Calculated properties

hybrid DFT (HSE06) predicts that a (001) film of YPt4Ge (about 14 Å thick (on the ordered crystal's own axes), with Lu for the outermost Y) has a work function of 4.1 eV.
optB88-vdW predicts that the (110) surface of CaYAuSn (space group F-43m) (10.3 Å film) has a work function of 3.6 eV.